DFT results

At the r2SCAN+U level, Cu3Ni2TaO6 (space group C2/m) shows a magnetic moment per atom of 0.00 μ_B/atom.
At the DFT (r2SCAN) level, RuZn6Hg10LiO18 (space group P1) shows an atomic volume of 14.8 Å^3/atom.